DFT results

Calculations on Pb2TiTcO6 in Pma2 with DFT-r2SCAN yield a ρ_calc of 8.65 g/cm³ and an atomisation energy per atom of 5.38 eV/atom.
With DFT-r2SCAN, we obtain for Cr3OsB2 in Cm, #8 a ρ_calc of 9.92 g/cm³, a formation energy ΔEcp relative to the most competing phases of 29 meV/atom, an atomisation energy per atom of 5.41 eV/atom and a density of states at the Fermi energy of 0.28 per eV per atom.